According to r2SCAN+rVV10, the band of the antisymmetric C-H stretch of CH2 bonded to C and Si (mixed with the antisymmetric C-H stretch of CH2 bonded to two C; one mode per cell) at the reacting site after the step O-H* + Si(nPr)Cl3 → O-Si(nPr)Cl2* + HCl on low-cristobalite SiO2(101) (single-silanol coverage: 4.9 nm⁻²) (1.6 nm² cell) (remark: the product may have lower forms) has an average interatomic distance in the bonds that stretch of 1.098 Å, a Cartesian harmonic force constant k coupling the two atoms along their bond of 28.9 eV/Å² and a weight of the assigned motion in the band of 53 %.
According to PBEsol, the band of the symmetric C-H stretch of CH3 bonded to C (one mode per cell) at the reacting site after the step Si-H* + Si(nPr)(OMe)3 → Si-Si(nPr)(OMe)2* + MeOH on Si(100)-(2×1), with one H on each dimer atom (1.2 nm² cell) (remark: the product may have lower forms) has an average interatomic distance in the bonds that stretch of 1.104 Å.